Simulation summary

With RPBE, we obtain for Si grain boundary diffusion along the Σ9 (221)[1-10] symmetric tilt boundary in fcc Ir (remark: the same calculation in r2SCAN missed its lab check) a substitutional Si energy relative to the most stable Si site there of 0.13 eV, an E(Si_Ir + V_Ir pair) − E(most stable Si state there) of 1.15 eV and an energy penalty for Si as an interstitial or interstitialcy relative to its most stable state there of 0.00 eV.